DFT results

Crystal  System  Method  Remark  Result
F-terminated amorphous Al₂O₃ (7.2 F nm⁻²)  surface Al atom (bonded to F and 4 O, and to C of the adsorbate; 1.8 Å below the adsorbate-free surface's top heavy atom) beside intact adsorbed CF2, coverage 0.90 per nm²  r2SCAN ΔSCF on r2SCAN+rVV10 geometries  its lab check passed, but had no case like this; one small patch, and a learned potential made the glass; the surface is metastable, as it has a lower form; its calibration, in a metal, may not carry over; at best metastable, as a reacted form is lower  core-level Al 2p3/2 binding energy (from the vacuum level of the adsorbate-free surface, calibrated to one measured line) 81.78 eV
bare Al(111)  surface Al atom (bonded to 9 Al, and to F of the adsorbate; 0.2 Å above the adsorbate-free surface's top heavy atom; one of 2 alike) beside the adsorbed product of the step WF5* → WF4* + F* (earlier: WF6 dissociates at its bond to F), coverage 0.91 per nm²  PBEsol ΔSCF on r2SCAN+rVV10 geometries  its lab check passed, but had no case like this; not fully relaxed in its magnetic state; may be in another magnetic state; the product may have lower forms  core-level Al 2p3/2 binding energy (from the Fermi level, calibrated to one measured line) 73.27 eV; core-level Al 2p3/2 binding-energy shift (relative to the substrate's own line) 0.63 eV